## ordered SrGa1.5Al0.5 [Fmmm, orthorhombic]
r²SCAN results
reflectance (λ = 450 nm): 38 %
reflectance (λ = 550 nm): 37 %
reflectance (λ = 633 nm): 53 %
reflectance (λ = 650 nm): 53 %

## CaLaZn4 [F-43m, cubic]
r²SCAN results
reflectance (λ = 450 nm): 67 %
reflectance (λ = 550 nm): 72 %
reflectance (λ = 633 nm): 65 %
reflectance (λ = 650 nm): 67 %

## TiMo2Te6 [C2/m]
r²SCAN+rVV10 results
reflectance (λ = 450 nm): 43 %
reflectance (λ = 550 nm): 40 %
reflectance (λ = 633 nm): 38 %
reflectance (λ = 650 nm): 37 %

## Na2SrAg2As2 [R-3m, rhombohedral]
r²SCAN results
reflectance (λ = 450 nm): 40 %
reflectance (λ = 550 nm): 40 %
reflectance (λ = 633 nm): 36 %
reflectance (λ = 650 nm): 35 %

## Zr6In5Sn [Immm, orthorhombic]
r²SCAN results
reflectance (λ = 450 nm): 46 %
reflectance (λ = 550 nm): 46 %
reflectance (λ = 633 nm): 49 %
reflectance (λ = 650 nm): 50 %

## Pd3Bi [Pmma]
r²SCAN results
reflectance (λ = 450 nm): 54 %
reflectance (λ = 550 nm): 60 %
reflectance (λ = 633 nm): 62 %
reflectance (λ = 650 nm): 62 %

## Hf2Rh2Ag [P4/mbm, tetragonal]
r²SCAN results
reflectance (λ = 450 nm): 41 %
reflectance (λ = 550 nm): 46 %
reflectance (λ = 633 nm): 48 %
reflectance (λ = 650 nm): 49 %

## Y2ScZn [Imm2, orthorhombic]
r²SCAN results
reflectance (λ = 450 nm): 53 %
reflectance (λ = 550 nm): 50 %
reflectance (λ = 633 nm): 49 %
reflectance (λ = 650 nm): 50 %

## La4CoSnSb [Cmcm]
r²SCAN results
reflectance (λ = 450 nm): 40 %
reflectance (λ = 550 nm): 46 %
reflectance (λ = 633 nm): 44 %
reflectance (λ = 650 nm): 44 %

## Ag3AuZn [C2/m, monoclinic]
r²SCAN results
reflectance (λ = 450 nm): 65 %
reflectance (λ = 550 nm): 86 %
reflectance (λ = 633 nm): 91 %
reflectance (λ = 650 nm): 91 %

## LuCu6O8 [Fm-3m, cubic]
r²SCAN results
reflectance (λ = 450 nm): 21 %
reflectance (λ = 550 nm): 19 %
reflectance (λ = 633 nm): 24 %
reflectance (λ = 650 nm): 24 %

## NbPt2Cu [P4/mmm, tetragonal]
r²SCAN results
reflectance (λ = 450 nm): 55 %
reflectance (λ = 550 nm): 58 %
reflectance (λ = 633 nm): 65 %
reflectance (λ = 650 nm): 66 %

## LiBaCuAs2 [I-4m2, tetragonal]
r²SCAN results
reflectance (λ = 450 nm): 41 %
reflectance (λ = 550 nm): 41 %
reflectance (λ = 633 nm): 42 %
reflectance (λ = 650 nm): 42 %

## NdCuAl3 [I4mm, tetragonal]
r²SCAN results
reflectance (λ = 450 nm): 58 %
reflectance (λ = 550 nm): 58 %
reflectance (λ = 633 nm): 57 %
reflectance (λ = 650 nm): 57 %

## CaCuZn11 [C2/m, monoclinic]
r²SCAN results
reflectance (λ = 450 nm): 72 %
reflectance (λ = 550 nm): 71 %
reflectance (λ = 633 nm): 71 %
reflectance (λ = 650 nm): 71 %

## Zr2TcRu [Fm-3m, cubic]
r²SCAN results
reflectance (λ = 450 nm): 54 %
reflectance (λ = 550 nm): 52 %
reflectance (λ = 633 nm): 52 %
reflectance (λ = 650 nm): 51 %

## Sr2Pt2In3 [C2/m, monoclinic]
r²SCAN results
reflectance (λ = 450 nm): 50 %
reflectance (λ = 550 nm): 54 %
reflectance (λ = 633 nm): 57 %
reflectance (λ = 650 nm): 57 %

## ZrPtAl [Pnma, orthorhombic]
r²SCAN results
reflectance (λ = 450 nm): 45 %
reflectance (λ = 550 nm): 49 %
reflectance (λ = 633 nm): 52 %
reflectance (λ = 650 nm): 53 %

## YCuGa [C2/m]
r²SCAN results
reflectance (λ = 450 nm): 39 %
reflectance (λ = 550 nm): 49 %
reflectance (λ = 633 nm): 55 %
reflectance (λ = 650 nm): 56 %

## Pd4Pt5Sn4 [I4/m, tetragonal]
r²SCAN results
reflectance (λ = 450 nm): 50 %
reflectance (λ = 550 nm): 53 %
reflectance (λ = 633 nm): 57 %
reflectance (λ = 650 nm): 58 %

## Zr2Ni3AuAl2 [P3m1, trigonal]
r²SCAN results
reflectance (λ = 450 nm): 49 %
reflectance (λ = 550 nm): 48 %
reflectance (λ = 633 nm): 43 %
reflectance (λ = 650 nm): 42 %

## Sc5SeS5 [C2/m]
r²SCAN results
reflectance (λ = 450 nm): 15 %
reflectance (λ = 550 nm): 6 %
reflectance (λ = 633 nm): 15 %
reflectance (λ = 650 nm): 20 %

## MgNi2Ga2 [P4/mbm]
r²SCAN results
reflectance (λ = 450 nm): 45 %
reflectance (λ = 550 nm): 55 %
reflectance (λ = 633 nm): 62 %
reflectance (λ = 650 nm): 61 %

## VPt [P4/mmm]
r²SCAN results
reflectance (λ = 450 nm): 61 %
reflectance (λ = 550 nm): 63 %
reflectance (λ = 633 nm): 61 %
reflectance (λ = 650 nm): 60 %